H_i point defect near the interface of a-Al2O3 on a-InGaZn4O7, amorphous Al2O3 layer, 3.9 Å away from interface 1, bonded to 1 oxygen when the charge is +1 and to 2 aluminum when it is -1 by HISS (remark: one site in one model; shallow levels aren't counted) -> thermodynamically stable charge state for all Fermi levels in the gap of amorphous InGaZn4O7 1 e